Calculated properties

crystal, space group, case, theory, result
monoclinic gallium oxide, -, "magnesium incorporated on the gallium sublattice neighboring a hydrogen interstitial defect, charge +1, spin 1/2, on the Ga site with 6 O at a mean 2.00 Å, about C1 symmetry, nucleus: Mg with 6 O at 1.97 to 2.18 Å, part of the defect, 2.13 Å from the atom with the most spin", hybrid DFT (HSE06), ²⁵Mg nuclear quadrupole coupling constant -10.1 MHz; EFG asymmetry parameter η 0.63; Voronoi atomic spin population ρ -0.004 electrons; PAW-sphere s spin population of the atom -0.001 electrons; l = 1 component of the spin population in the atom's PAW sphere -0.001 electrons
α-alumina, R-3c, "magnesium incorporated on the aluminum sublattice, charge +1, spin 1, about C1 symmetry, nucleus: Mg with 6 O at 1.94 to 2.36 Å, part of the defect, 2.36 Å from the atom with the most spin", DD-PBE0 on HSE06 geometries, ²⁵Mg nuclear quadrupole coupling constant 11.7 MHz; Voronoi atomic spin population ρ 0.006 electrons
MgO, Fm-3m, "vacancy of Mg next to a vacancy of Mg, charge -2, spin 1, about D2h symmetry, nucleus: Mg with 6 O at 2.04 to 2.16 Å, 2.11 Å from the atom with the most spin, mean of 4 alike", r²SCAN on HSE06 geometries, ²⁵Mg nuclear quadrupole coupling constant 4.40 MHz; Voronoi atomic spin population ρ -0.005 electrons
alpha-gallium nitride, -, "magnesium incorporated on the gallium sublattice neighboring a missing gallium atom, charge -1, spin 3/2, about C1 symmetry, nucleus: Mg with 4 N at 2.01 to 2.06 Å, part of the defect, 2.01 Å from the atom with the most spin", DD-PBE0 on HSE06 geometries, ²⁵Mg nuclear quadrupole coupling constant 4.63 MHz; Voronoi atomic spin population ρ 0.003 electrons